transition-state theory on HSE06-D3(BJ)//r2SCAN+rVV10 gives the reaction GeH3SiH3(g) → GeH3* + SiH3* (dissociative adsorption) at two bonded surface atoms (bare Si and bare Si) on otherwise H-covered Si(110) (1.25 nm² cell) (remark: r2SCAN+rVV10 missed its lab check on barriers; a lower path may exist) a log10(k/s⁻¹) from the adsorbed state at 800 °C of 9.2 and a log10(k/s⁻¹) from the adsorbed state at 1000 °C of 9.7.